Simulation summary

gaseous Ta(O)H(OiPr)2, name: hydridodiisopropoxooxotantalum / binary-encounter-Bethe (BEB) theory on G0W0 levels//ωB97X-D3(BJ) (remark: not checked against measurements) / total electron ionization cross section at 100 eV 26.6 Å² / total electron ionization cross section at 200 eV 21.6 Å² / total electron ionization cross section at 500 eV 12.9 Å² / total electron ionization cross section at 1000 eV 7.87 Å²
amorphous Ga2O3, O atom (neighbours Ga at 1.80 Å (which has 4 O), Ga at 1.83 Å (4 O); 2.9 Å from the defect) at an O vacancy holding two H (charge 0; as two H on metals; the missing O was bonded to 3 Ga; nearest metals Ga at 1.7 Å, Ga at 2.1 Å, Ga at 2.9 Å, Ga at 3.2 Å and Ga at 3.5 Å) / r²SCAN ΔSCF (remark: not checked against measurements; a learned potential made the glass) / O 1s core-level binding energy shift relative to the O average in the defect-free film -0.90 eV
amorphous In-Ga-O with In:Ga = 2:1, In atom (neighbours O at 2.13, 2.16, 2.19 and 2.20 Å; H at 1.83 Å; nearest metal Ga at 3.04 Å; 1.82 Å from the defect) at an O vacancy holding one H (charge -1; as H on metal; the missing O was bonded to 4 In; nearest metals In at 2.0 Å, In at 2.2 Å, In at 2.4 Å, In at 2.6 Å and Ga at 3.4 Å) / HSE06 on r²SCAN geometries (remark: such values missed their lab check, which had only other elements; a learned potential made the glass; it may ionize in a larger cell; metals trap two of the electrons, and in HSE06 such forms are almost never as stable as charge +1; includes a lasting rearrangement of the glass) / QCC C_Q for In-115 -189 MHz / asymmetry parameter η of the electric field gradient tensor 0.88
C transport along the Σ11 (332)/[1$\bar{1}$0] symmetric tilt grain boundary in face-centred cubic Cu / RPBE (remark: the same calculation in r2SCAN missed its lab check) / E$_{m}$ of interstitial C along [1$\bar{1}$0] 0.59 eV / E$_{m}$ of interstitial C along [11$\bar{3}$] 1.49 eV
GaN, defect pair of a substitutional Sc impurity at the Ga site and the Be interstitial, charge +2, Cs symmetry, local vibrational mode: the 3rd highest of 7, mostly of atoms other than the defect's Be, in a phonon gap / RPBE at r²SCAN's lattice (remark: its lab check passed, but had no case like this) / harmonic wavenumber 502 cm^-1
reaction Ti(CH3CH(CH3)O)2* → Ti(CH3CH(CH3)O)* + CH3CH(CH3)O* on Si/Ti-terminated Ti5Si3(0001) / rev-vdW-DF2 (remark: this method missed its lab check; the program warned about an electronic state; the saddle has no imaginary mode on a rigid slab) / energy barrier for the surface reaction from the adsorbed initial state 0.68 eV
amorphous Al2O3 on amorphous SiO2, Si atom (bonded to 4 O at 1.60 to 1.64 Å; 3.1 Å from the defect's centre; 4.9 Å into the amorphous SiO2 from the interface) at an O vacancy (charge +2; 3.1 Å into the amorphous SiO2 from the interface) in a stack / PBEsol ΔSCF on HSE06 geometries (remark: atoms' shifts narrowly missed their lab check; one small model of the interface; atoms move off their sites; the frozen core made Si's shifts 12% too large in test molecules) / Si 2p CLS, screening part (ref. mean line inside defect-free a-SiO$_{2}$) -0.08 eV
CdTe, defect pair of the H interstitial and the H interstitial, charge state 0 / r2SCAN / average partial charge from Bader analysis of 4 cadmium atoms 2.9 Å away from the defect center 0.61 e / average partial charge from Bader analysis of 6 tellurium atoms 3.3 Å away from the defect center -0.59 e / average partial charge from Bader analysis of 7 cadmium atoms 5.4 Å away from the defect center 0.60 e / Bader effective charge of an individual Te atom at a distance of 5.7 Å from the defect center -0.59 e
4H-SiC, defect pair of a substitutional Al impurity at the Si site and a substitutional F impurity at the C site, 4H polytype, charge +1, spin 1/2, on the hexagonal site of Si and the quasi-cubic site of C, about Cs symmetry, nucleus: C with 4 Si at 1.83 to 1.90 Å, 1.83 Å from the atom with the most spin, mean of 2 alike / r²SCAN on HSE06 geometries (remark: this charge is never the stable one; in a test radical the isotropic part was over 25% off the all-electron value) / carbon-13 contact hyperfine coupling 10.1 MHz / axial component b of the carbon-13 hyperfine tensor (A∥ = a + 2b) 2.60 MHz
amorphous In-Zn-O with In:Zn = 2:1, In atom (bonded to 6 O; 3.70 Å from the defect) at an O vacancy (charge +2; the missing O was bonded to 3 In; nearest metals In at 2.3 Å, In at 2.3 Å, In at 2.4 Å, Zn at 3.1 Å and In at 3.6 Å) / HSE06 on r²SCAN geometries (remark: such values missed their lab check, which had only other elements; a learned potential made the glass) / QCC C_Q for In-115 119 MHz
GaAs, defect pair of a Ga-on-As antisite defect and the H interstitial, charge -1, Cs symmetry, local vibrational mode: the highest of 3, an asymmetric Ga-H-Ga stretch / PBEsol at r²SCAN's lattice (remark: the cell may be too small; rough, as the stretch pulls hard on its neighbours) / harmonic frequency calculated in the 64-atom host supercell with one k-point 1633 cm^-1
AlN [P63mc], C on N's site at the perfect basal screw dislocation, Burgers vector 1/3⟨11-20⟩, line along ⟨11-20⟩, core structure: shuffle set, in the middle of a six-membered ring, one defect per 12.4 Å of line / r2SCAN (remark: not checked against measurements) / +3/+2 charge-state transition energy at the dislocation core, referenced to the bulk valence band edge 0.57 eV / +2/0 charge-state transition energy at the dislocation core, referenced to the bulk valence band edge 0.95 eV / 0/-1 charge-state transition energy at the dislocation core, referenced to the bulk valence band edge 1.86 eV / charge transition level ε(+1/0) in the bulk, relative to the VBM 0.25 eV / charge transition level ε(0/-1) in the bulk, relative to the VBM 1.21 eV